Q: What does r2SCAN, against HSE06's band edges give for a silicon-on-phosphorus antisite (SiP) in BeSiAsP [Cc, no. 9]?
A: The E_A − E_V is 0.27 eV and the trap depth of the deepest defect level, relative to the nearest band edge is 0.27 eV.